Calculated properties

amorphous InGaZnO$_4$, O atom (neighbours Ga at 1.81 Å (which has 4 O), Zn at 1.97 Å (5 O), In at 2.10 Å (4 O); 3.81 Å from the defect) at interstitial H (charge -1; as H on metal; nearest metals Ga at 1.8 Å, In at 2.0 Å, Zn at 2.3 Å, Ga at 2.9 Å and In at 3.2 Å) by DFT (r2SCAN) (remark: such values missed their lab check; a learned potential made the glass; usually not the lowest form at this charge; includes a lasting rearrangement of the glass) => ¹⁷O NMR quadrupolar coupling parameter C_Q 5.20 MHz, electric field gradient asymmetry parameter 0.47